Calculated properties

AgNaGeS$_{3}$ in #9
functional: r2SCAN
mass density: 3.48 g/cc
formation energy ΔE$_{cp}$ relative to the most competing phases: 28 meV atom⁻¹
E$_{coh}$: 3.41 eV/atom

CuLi$_{5}$O$_{3}$ in #44
functional: r2SCAN+U
mass density: 3.16 g/cc
formation energy ΔE$_{cp}$ relative to the most competing phases: 105 meV atom⁻¹

Lu2MoO6 in P2/c
functional: r2SCAN+U
mass density: 8.43 g/cc
formation energy ΔE$_{cp}$ relative to the most competing phases: -33 meV atom⁻¹

VAlSr$_{2}$O$_{6}$ in #225
functional: r2SCAN
mass density: 5.30 g/cc
formation energy ΔE$_{cp}$ relative to the most competing phases: 78 meV atom⁻¹
E$_{coh}$: 6.01 eV/atom

La2Y in Cmcm
functional: r2SCAN
mass density: 5.64 g/cc
E$_{coh}$: 3.99 eV/atom
D(E$_{F}$): 1.30 per eV per atom

zinc-blende CdS in #216
functional: r2SCAN
mass density: 4.73 g/cc
formation energy ΔE$_{cp}$ relative to the most competing phases: -414 meV atom⁻¹
E$_{coh}$: 2.82 eV/atom
experimental value: density 4.82 g/cm³ (cubic); CdS (P63mc): cohesive energy 2.84 eV per atom (heats of formation)

As2TeSe2 in R-3m
functional: r2SCAN+D4
mass density: 5.84 g/cc
formation energy ΔE$_{cp}$ relative to the most competing phases: 78 meV atom⁻¹

Cs2TlCuVTe4 in P212121
functional: r2SCAN
mass density: 5.31 g/cc
formation energy ΔE$_{cp}$ relative to the most competing phases: 9 meV atom⁻¹
E$_{coh}$: 3.07 eV/atom

Zn$_{3}$As$_{2}$ in #15
functional: r2SCAN
mass density: 5.69 g/cc
E$_{coh}$: 2.22 eV/atom
D(E$_{F}$): 0.024 per eV per atom
experimental value: Zn3As2 (tetragonal): density 5.528 g/cm³

Sn$_{2}$ZnBr$_{6}$ in #8
functional: r2SCAN
mass density: 3.99 g/cc
formation energy ΔE$_{cp}$ relative to the most competing phases: 40 meV atom⁻¹
E$_{coh}$: 2.64 eV/atom

AlInCuNaTe$_{4}$ in #82
functional: r2SCAN+rVV10
mass density: 4.84 g/cc
formation energy ΔE$_{cp}$ relative to the most competing phases: 50 meV atom⁻¹
E$_{coh}$: 3.23 eV/atom

Be$_{3}$Ti$_{2}$Si in #53
functional: r2SCAN
mass density: 3.63 g/cc
E$_{coh}$: 4.69 eV/atom
D(E$_{F}$): 0.308 per eV per atom